La2W2O9 (P-1), Ba substituting for W (5-fold site), 1 in 4
functional: r2SCAN+D3(BJ)
net μ_spin per cell: 4 μ_B
largest on-site spin moment: 0.859 μ_B

intermetallic Fe3RhCo2(110) surface (P4/mmm), film 8.1 angstroms in thickness
functional: HISS
remark: doubtful: it includes the strain energy of another functional's geometry
γ_surf: 2.36 J/m2

intermetallic Co5Pd(110) surface (P4/mmm), film 3.6 angstroms in thickness
functional: PBEsol
near-Fermi-level density of states (DOS, window half-width ≈ 0.2 eV): 1.168 states/eV per atom
spin polarization P close to the Fermi level: -76.58 %
largest on-site spin moment: 1.903 μ_B

TaWO4 (tantalum tungsten oxide) (Pmn2_1), (100) surface, film 5.5 angstroms in thickness
functional: r2SCAN
electron affinity (EA): 3.80 eV

Sn5BiSb4 (tin bismuth antimonide) (Fmmm), In_Sn (next to 1 Bi and 5 Sb), substituted fraction x = 1/15
functional: LDA
remark: doubtful: it includes the strain energy of another functional's geometry
energy of substitution: 0.02 eV

intermetallic Pt2Cu3Al2 (R3m)
functional: r2SCAN
E_form: -0.24 eV per atom

CeAu4ZnGa (I-4m2)
functional: HISS
calculated bandgap: 0.00 eV

InAl2PSb2(11-20) surface (P3m1), film 8.5 angstroms in thickness
functional: LDA
electron affinity (EA): 4.24 eV

RhTeS2(11-20) surface (R-3m), film 5.3 angstroms in thickness
functional: GAM
near-Fermi-level density of states (DOS, window half-width ≈ 0.2 eV): 0.616 states/eV per atom

chalcopyrite zinc tin nitride(110) surface, film 8.4 angstroms in thickness
functional: r2SCAN
electron affinity (EA): 4.91 eV

intermetallic Sc5CoGa4(110) surface (P4/mmm), film 4.5 angstroms in thickness
functional: PBEsol
work function: 3.48 eV

intermetallic FeRh4 (I4/mmm)
functional: r2SCAN
remark: not the ground state
near-Fermi-level density of states (DOS, window half-width ≈ 0.4 eV): 1.206 states/eV per atom
spin polarization P close to the Fermi level: -4.16 %
largest on-site spin moment: 3.267 μ_B

ZnTiO3 (Cmc21), (010) surface, 13.7 Å film
functional: HISS
calculated bandgap: 4.76 eV
observed: bulk ZnTiO3 (R-3): band gap 3.1 eV

Tl2PdFBr3 (Amm2), I substituting for Br (site 1 of 2), 1 in 12
functional: r2SCAN+rVV10
energy of substitution: 0.39 eV

Hf6NbC4N3 (Cm)
functional: PBEsol
cell length a: 5.587 Å
lattice constant b: 3.225 Å
lattice constant c: 18.37 Å

ZrSnS3Se (Cm), neutral v_S (site 3 of 3), 36-atom simulation cell, with respect to the elemental phases
functional: TM
remark: doubtful: it includes the strain energy of another functional's geometry
energy of formation: 1.44 eV

Sc3GaCN (P-3m1), Cd_Ga, substituted fraction x = 1/6
functional: r2SCAN
remark: doubtful: the k-mesh, or the interpolation on it, may be too coarse
lattice constant c: 19.93 Å
relative variation of the volume per atom: 1.303 %

arsenic dioxide (Pnma), nanosheet, 2-layer-thick film
functional: PBEsol+D3(BJ)
VBM depth below vacuum: 8.63 eV

Mg4MnSTe4 (I-4)
functional: PET-OMat-S+D3(BJ) (machine-learned potential)
arithmetic mean of the Voigt and Reuss shear moduli: 10.00 GPa
VRH Young's modulus: 27.87 GPa
elastic stiffness coefficient c11: 53.93 GPa
elastic stiffness coefficient c12: 37.52 GPa
elastic stiffness coefficient c13: 40.21 GPa
elastic stiffness coefficient c33: 50.34 GPa

wolframite-type scandium tantalate, Nb_Ta, substituted fraction x = 1/4
functional: HSE06
calculated widest DOS gap near the Fermi level E_F: 5.369 eV
calculated HOMO-LUMO gap: 5.369 eV

Pb3TeO4I2 (Amm2), (010) surface, 11.4 Å film
functional: HSE06
VBM depth below vacuum: 6.97 eV

BaLaAuTe3 (barium lanthanum gold telluride) (P2_1/m), neutral v_Te (next to 2 Ba and 3 La), supercell of 24 atoms
functional: HSE12
calculated widest DOS gap near the Fermi level E_F: 0.554 eV
net μ_spin per cell: 2 μ_B
largest on-site spin moment: 0.115 μ_B

Ti6Bi2P (titanium bismuth phosphide) (P-62m), (10-10) surface, film 6.3 angstroms in thickness
functional: HSE06
near-Fermi-level density of states (DOS, window half-width ≈ 0.2 eV): 0.696 states/eV per atom

AuAsTe(001) surface (C2/m), film 19.7 angstroms in thickness
functional: PBEsol
work function: 4.65 eV